Calculated properties

| Compound | Symmetry | System | Theory | Result |
|---|---|---|---|---|
| BaSrTi2O6 | P4mm | -1.6% biaxial strain in the (001) plane | DFT (PBE) | volume 12.8 Å³/atom |
| AlGa2InO6 | Cm, #8 | - | MACE-MPA-0 (machine-learned potential) | volume 11.7 Å³/atom |
| MoO6W | Fm-3m, #225 | (001) plane strained biaxially by +2% | PET-OMat-S (machine-learned potential) | energy relative to the unstrained cell 19.15 meV/atom; mean in-plane stress, positive in tension 10.20 GPa |
| Nb2O6Zr | Immm, #71 | - | DFT (PBE) | density 6.453 g/cm³; mean distance to the nearest neighbour 2.168 Å; lattice constant a 3.577 Å; lattice constant b 5.025 Å; lattice constant c 10.68 Å; mean distance from the Nb site to its 8 nearest neighbours 2.170 Å |